DFT results

harmonic transition-state theory on RPBE//rev-vdW-DF2 gives N2H4* dissociation to 2 NH2* on Rh(111) pre-covered with 11.9 F atoms/nm² (supercell area of 1.01 nm²) a log10 of the rate constant of the forward reaction in s⁻¹ at 200 °C of -9.9, a log10 of the rate constant of the forward reaction in s⁻¹ at 300 °C of -5.8 and a log10 of the rate constant of the forward reaction in s⁻¹ at 400 °C of -2.9.

harmonic transition-state theory on optB88-vdW//rev-vdW-DF2 predicts that the reaction cyclo[C(CH2CH2)CHCHCHCH]* + O* → cyclo[C(CH2CH)CHCHCHCH]* + OH* on Ir(100) (remark: the same calculation in rev-vdW-DF2 missed its lab check on barriers; a lower minimum lies just before the saddle) has a log10 of the forward rate constant in s⁻¹ at 200 °C, per site at unit coverages of 5.9, a log10 of the forward rate constant in s⁻¹ at 300 °C, per site at unit coverages of 7.1 and a log10 of the forward rate constant in s⁻¹ at 400 °C, per site at unit coverages of 7.9.